Within AM05, an atomically thin sheet of Pt3S2TeSe3 (remark: doubtful: it includes the strain energy of another functional's geometry) is found to have an energy of mixing from Pt3S2Se4 and Pt3S2Te4 as such sheets of 4.707 meV/atom.